{"compound": "Fe3PtNi8", "space_group": "#47", "system": "(001) in-plane biaxial strain of -1.5%", "method": "DFT-PBEsol", "D(E) averaged from about 0.4 eV below to about 0.4 eV above EF [states/eV per atom]": 0.912, "degree of spin polarisation around EF [%]": -54.82, "max. atomic spin moment ms [Bohr magnetons]": 2.853, "strain energy [meV/atom]": 4.690, "mean in-plane normal stress in the tension-positive convention [GPa]": -4.580}
{"compound": "Ti3Mo3Al2C4", "space_group": "#156", "method": "DFT-r2SCAN", "volume per atom [Å³/atom]": 12.4}
{"compound": "Sn3TiS4Se4", "space_group": "#156", "method": "DFT (LDA)", "theoretical band-gap energy [eV]": 0.17}
{"compound": "Hf2SnO6", "space_group": "#71", "method": "PET-OMAD-S (machine-learned potential)", "volume per atom [Å³/atom]": 10.7}
{"compound": "Al3As2Sb", "space_group": "#156", "method": "SevenNet-l3i5 (machine-learned potential)", "bulk modulus B0 [GPa]": 58}
{"compound": "cubic strontium zirconium trioxide", "system": "3 GPa", "method": "rigid-ion Morse (force field)", "remark": "without LO-TO splitting", "maximum zone-center phonon frequency (no LO-TO splitting) [1/cm]": 905}
{"compound": "Sr2ZnN2", "space_group": "#139", "system": "(100) in-plane biaxial strain of +1%", "method": "GLLB-SC", "remark": "doubtful", "hole effective mass mh* harmonically averaged over directions [m_e]": 0.994}
{"compound": "ThAl", "space_group": "#63", "method": "PET-OMat-S (machine-learned potential)", "shear modulus (VRH average) [GPa]": 26.37, "Hill-averaged Young's modulus [GPa]": 70.15, "ν_VRH": 0.330, "vL (polycrystal) [km s⁻¹]": 3.598, "vt (polycrystal) [km s⁻¹]": 1.812, "θD^el [K]": 202.2}